Calculations on monoclinic Hf₂S₂SeTe in Cm, no. 8 (Cm-type order, 50% pairs of dissimilar atoms) with DFT (LDA) (remark: doubtful: it includes the strain energy of another functional's geometry) yield an energy relative to the Pm order with 60% unlike pairs of -10.10 meV/atom.